Calculated properties

the Bethe-Salpeter equation for an X-ray absorption spectrum (on r²SCAN's bands) run on ilmenite-type CuVO3 (R-3) finished: BSE-calculated cross-section σ at the first peak of the oxygen K-edge NEXAFS spectrum = 2.15 Mb
the Bethe-Salpeter equation for an X-ray absorption spectrum (on r²SCAN's bands) run on rhombohedral MgHfO3 (magnesium hafnium oxide) (No. 161) finished: BSE-calculated cross-section σ at the first peak of the oxygen K-edge NEXAFS spectrum = 1.75 Mb